## chlorine-terminated Si(001)-2×1 surface, in-plane strain −3.0% (positive = tensile), reaction Ge (second layer) + Si (top layer) → Ge (top layer) + Si (second layer) (direct exchange between the top two layers; the two bonded atoms swap places directly, with no adatom or vacancy to help), A = 2.22 nm² per surface cell
r2SCAN+rVV10 results
zero-point correction to the reaction energy: 0.00 eV

## H-covered Si(001)-2×1, strained by +1.5% in its plane, reaction SiH2(g) + H* → SiH3* (insertion in a surface bond) at a surface Si atom, 2.44 nm² cell
r2SCAN+rVV10 results
remark: a structure isn't fully relaxed
zero-point correction to the reaction energy (from the separated reactants to the product): 0.15 eV